a graphene-supported single Cu adatom was studied in r²SCAN+rVV10, where its shortest distance to an C atom at the transition state of the lowest-barrier hop equals 2.08 Å, its Δz from the clean surface's topmost atom, at the saddle point of the hop with the lowest activation energy equals 2.13 Å, its Bader charge at the saddle point for the most favorable hop equals 0.12 e and its magnitude of the adatom's Hirshfeld spin moment at the transition state of the lowest-barrier hop equals 0.77 μB.